Simulation summary

At the r2SCAN level, Pd9Cu2Sb (P4/mmm) shows a cell volume per atom of 14.8 Å^3/atom.
According to r2SCAN shifted to the HSE06 gap, hexagonal Al6B5O15F3 (P63/m, no. 176) has a long-wavelength refractive index of 1.61, an electronic dielectric constant of 2.60, an index of refraction at 589 nm of 1.62, a zero-frequency electronic birefringence Δn(0) of 0.006, a double refraction for 589 nm light of 0.007 and an Abbe's number of 96. In experiments on it, the refractive index is 1.64 (jeremejevite, at 589 nm, mean index) and the size of the birefringence is 0.008 (jeremejevite, at 589 nm).
At the r2SCAN level, monoclinic Pd2Sr3Ba2 (C2/m, no. 12) shows a Vzz(Ba) of -4.33 ×10²¹ V/m², a Ba-site field-gradient asymmetry parameter of 0.99, an absolute value of eQV_zz/h at the barium nucleus of 24.7 MHz, a max. NQR freq. (Ba) of 14.2 MHz, a Vzz(Pd) of -5.40 ×10²¹ V/m² and a Pd-site field-gradient asymmetry parameter of 0.68.
According to r2SCAN+U, Ba4Sr2La2Co4O15 (Cc) has an electron effective mass of 45.00 mₑ.